Simulation summary

interstitial-type H defect near the interface of a monoclinic HfO2(001) layer on non-crystalline SiO2, 2.3 Å into the monoclinic HfO2 from interface 2, bonded to 1 O at charge +1, bonded to 2 Hf at charge -1; HISS (remark: one site in one model; its depth differs with its charge; the same calculation in HSE06 missed its lab check); transition level above valence band of monoclinic HfO2 (+1/-1): 5.00 eV